When CaRh2Ge2 in I4/mmm is calculated with r²SCAN + SOC (remark: not checked against measurements), the ballistic conductance per area (across the (001) plane) is 0.480 ×10¹⁵ S/m², the ballistic conductance per area (across the (100) plane) is 0.368 ×10¹⁵ S/m², the ballistic conductance per area (across the (110) plane) is 0.366 ×10¹⁵ S/m², the ballistic conductance per area (across the (101) plane) is 0.391 ×10¹⁵ S/m², the ballistic conductance per area (across the (111) plane) is 0.375 ×10¹⁵ S/m² and the ballistic conductance per area (mean over all planes) is 0.406 ×10¹⁵ S/m².

We ran r²SCAN on LuRu2Si2 in I4/mmm (structure optimized with r2SCAN) and found that its ballistic conductance per area (across the (001) plane) is 0.667 ×10¹⁵ S/m², its ballistic conductance per area (across the (100) plane) is 0.531 ×10¹⁵ S/m², its ballistic conductance per area (across the (110) plane) is 0.499 ×10¹⁵ S/m², its ballistic conductance per area (across the (101) plane) is 0.558 ×10¹⁵ S/m² and its ballistic conductance per area (across the (111) plane) is 0.505 ×10¹⁵ S/m².

We ran HSE on La7Ni3 in P63mc (r2SCAN structure) and found that its ballistic conductance per area (across the (0001) plane) is 0.267 ×10¹⁵ S/m², its ballistic conductance per area (across the (10-10) plane) is 0.216 ×10¹⁵ S/m², its ballistic conductance per area (across the (11-20) plane) is 0.221 ×10¹⁵ S/m² and its ballistic conductance per area (across the (10-11) plane) is 0.251 ×10¹⁵ S/m².

We ran LAK on Nb3Si2 in P4/mbm (structure optimized with r2SCAN) and found that its ballistic conductance per area (across the (001) plane) is 0.433 ×10¹⁵ S/m², its ballistic conductance per area (across the (100) plane) is 0.632 ×10¹⁵ S/m², its ballistic conductance per area (across the (110) plane) is 0.603 ×10¹⁵ S/m², its ballistic conductance per area (across the (101) plane) is 0.494 ×10¹⁵ S/m² and its ballistic conductance per area (across the (111) plane) is 0.521 ×10¹⁵ S/m².

When BaPtIn2 in Cmcm (at the r2SCAN equilibrium geometry, lattice constants ordered a < c < b) is calculated with HSE, the ballistic conductance per area (across the (111) plane) is 0.334 ×10¹⁵ S/m².

When LiMg2Tl in Fm-3m (r2SCAN structure) is calculated with LAK (remark: the lattice has imaginary phonons at 295 K in one or more functionals), the ballistic conductance per area (across the (001) plane) is 0.346 ×10¹⁵ S/m², the ballistic conductance per area (across the (110) plane) is 0.349 ×10¹⁵ S/m² and the ballistic conductance per area (across the (111) plane) is 0.347 ×10¹⁵ S/m².

We ran r²SCAN + SOC on BaPdSi3 in I4mm (structure optimized with r2SCAN) and found that its ballistic conductance per area (across the (001) plane) is 0.341 ×10¹⁵ S/m², its ballistic conductance per area (across the (100) plane) is 0.533 ×10¹⁵ S/m², its ballistic conductance per area (across the (110) plane) is 0.537 ×10¹⁵ S/m², its ballistic conductance per area (across the (101) plane) is 0.514 ×10¹⁵ S/m² and its ballistic conductance per area (across the (111) plane) is 0.526 ×10¹⁵ S/m².

We ran LAK on Nb3AsTe3 in P6_3/m (structure optimized with r2SCAN) and found that its ballistic conductance per area (across the (0001) plane) is 0.206 ×10¹⁵ S/m², its ballistic conductance per area (across the (10-10) plane) is 0.101 ×10¹⁵ S/m², its ballistic conductance per area (across the (11-20) plane) is 0.101 ×10¹⁵ S/m² and its ballistic conductance per area (across the (10-11) plane) is 0.196 ×10¹⁵ S/m².

We ran r²SCAN on Ca2Cu2Ga in Immm (r2SCAN structure, axes a < b < c) and found that its ballistic conductance per area (across the (001) plane) is 0.222 ×10¹⁵ S/m², its ballistic conductance per area (across the (100) plane) is 0.557 ×10¹⁵ S/m², its ballistic conductance per area (across the (010) plane) is 0.439 ×10¹⁵ S/m², its ballistic conductance per area (across the (110) plane) is 0.563 ×10¹⁵ S/m², its ballistic conductance per area (across the (101) plane) is 0.532 ×10¹⁵ S/m² and its ballistic conductance per area (across the (011) plane) is 0.393 ×10¹⁵ S/m².

We ran r²SCAN on Ca5Ge3 in I4/mcm (structure optimized with r2SCAN) (remark: the structure isn't fully relaxed; its Fermi surface is small, so slight doping could change this greatly) and found that its ballistic conductance per area (across the (001) plane) is 0.0456 ×10¹⁵ S/m², its ballistic conductance per area (across the (100) plane) is 0.0405 ×10¹⁵ S/m², its ballistic conductance per area (across the (110) plane) is 0.0413 ×10¹⁵ S/m², its ballistic conductance per area (across the (101) plane) is 0.0420 ×10¹⁵ S/m² and its ballistic conductance per area (across the (111) plane) is 0.0419 ×10¹⁵ S/m².

When purple plague (AuAl2) in Fm-3m is calculated with HSE (remark: not checked against measurements), the ballistic conductance per area (across the (001) plane) is 0.738 ×10¹⁵ S/m², the ballistic conductance per area (across the (110) plane) is 0.718 ×10¹⁵ S/m², the ballistic conductance per area (across the (111) plane) is 0.761 ×10¹⁵ S/m² and the ballistic conductance per area (mean over all planes) is 0.740 ×10¹⁵ S/m².

When LiGe in I4_1/a (structure optimized with r2SCAN) is calculated with r²SCAN (remark: its Fermi surface is small, so slight doping could change this greatly), the ballistic conductance per area (across the (001) plane) is 0.0418 ×10¹⁵ S/m², the ballistic conductance per area (across the (100) plane) is 0.0481 ×10¹⁵ S/m², the ballistic conductance per area (across the (110) plane) is 0.0485 ×10¹⁵ S/m², the ballistic conductance per area (across the (101) plane) is 0.0447 ×10¹⁵ S/m² and the ballistic conductance per area (across the (111) plane) is 0.0456 ×10¹⁵ S/m².

When cubic rhenium trioxide (structure optimized with r2SCAN) is calculated with LAK, the ballistic conductance per area (across the (001) plane) is 0.496 ×10¹⁵ S/m², the ballistic conductance per area (across the (110) plane) is 0.588 ×10¹⁵ S/m² and the ballistic conductance per area (across the (111) plane) is 0.618 ×10¹⁵ S/m².

We ran GGA-PBEsol on SrNi12B6 in R-3m (structure optimized with r2SCAN) and found that its ballistic conductance per area (across the (0001) plane) is 0.529 ×10¹⁵ S/m², its ballistic conductance per area (across the (10-10) plane) is 0.527 ×10¹⁵ S/m², its ballistic conductance per area (across the (11-20) plane) is 0.516 ×10¹⁵ S/m² and its ballistic conductance per area (across the (10-11) plane) is 0.522 ×10¹⁵ S/m².

We ran GGA-PBEsol on fcc copper (structure optimized with r2SCAN) and found that its ballistic conductance per area (across the (001) plane) is 1.11 ×10¹⁵ S/m², its ballistic conductance per area (across the (110) plane) is 1.17 ×10¹⁵ S/m² and its ballistic conductance per area (across the (111) plane) is 1.11 ×10¹⁵ S/m².

When LaPdCd in P-62m (r2SCAN structure) is calculated with HSE, the ballistic conductance per area (across the (0001) plane) is 0.507 ×10¹⁵ S/m², the ballistic conductance per area (across the (10-10) plane) is 0.322 ×10¹⁵ S/m², the ballistic conductance per area (across the (11-20) plane) is 0.322 ×10¹⁵ S/m² and the ballistic conductance per area (across the (10-11) plane) is 0.483 ×10¹⁵ S/m².